| Compound | Case | Functional | Remark | Result |
|---|---|---|---|---|
| cubic diamond (C) | Be_C-H_i complex, charge 0, spin 1/2, about Cs symmetry, nucleus: C with 4 C at 1.53 to 1.56 Å, 2.41 Å from the atom with the most spin | r²SCAN on HSE06 geometries | probably depends on the cell's size; in a test radical the isotropic part was over 25% off the all-electron value | isotropic HFCC for ¹³C 14.3 MHz; axial component b of the carbon-13 hyperfine tensor (A∥ = a + 2b) 4.61 MHz |
| 4H-SiC | S_C-C_i complex, 4H polytype, charge +1, spin 1/2, on the hexagonal site of C, about C1 symmetry, nucleus: C with 1 C at 1.42 Å and 3 Si at 1.81 to 1.87 Å, 1.42 Å from the atom with the most spin | PBEsol on HSE06 geometries | - | isotropic HFCC for ¹³C -5.24 MHz; axial component b of the carbon-13 hyperfine tensor (A∥ = a + 2b) 8.34 MHz; integrated spin magnetization in the atom's Voronoi volume 0.091 electrons |
| m-HfO2 | C_O-Nb_Hf complex, charge -2, spin 1/2, on the O site with 4 Hf at a mean 2.20 Å, about C1 symmetry, nucleus: C with 1 Nb at 1.99 Å and 3 Hf at 2.15 to 2.20 Å, part of the defect, 1.99 Å from the atom with the most spin | PBEsol on HSE06 geometries | - | isotropic HFCC for ¹³C -9.64 MHz; axial component b of the carbon-13 hyperfine tensor (A∥ = a + 2b) -2.67 MHz; integrated spin magnetization in the atom's Voronoi volume 0.014 electrons |